Simulation summary

Within r2SCAN meta-GGA, a phosphorus-on-oxygen substitution (P_O) in IGZO (R3m) (ordered configuration, O site with Ga_3Zn_1 coordination, -1 charge state) is found to have an on-site spring constant k_min of phosphorus in the most compliant direction of 12.7 eV/Å², a middle eigenvalue of the on-site force-constant matrix of P of 22.2 eV/Å² and a largest eigenvalue of the on-site force-constant matrix of P of 22.2 eV/Å².
A phosphorus-on-silicon substitution (P_Si) in zinc-blende Ge0.5Si0.5 (ordered host, defect in charge state +1) was studied in r2SCAN meta-GGA, where its P self-force constant (same in all directions) equals 11.6 eV/Å².